Simulation summary

Q: What does r2SCAN meta-GGA give for a pair of substitutional zirconium (replacing copper) and interstitial hydrogen atoms in Cu (space group Fm-3m, No. 225) (108-site supercell, 3.13 Å apart, sharing 3 host neighbours, H beside 6 Cu)?
A: The excess relaxation volume of the pair over the two separated defects combined is 0.3 Å3, the maximum displacement d_max of the host atoms is 0.12 Å, the partial charge on zirconium from Bader analysis is 1.51 e, the minimum Zr-Cu distance is 2.61 Å, the off-centre shift of zirconium relative to its lattice site is 0.04 Å and the partial charge on hydrogen from Bader analysis is -0.27 e.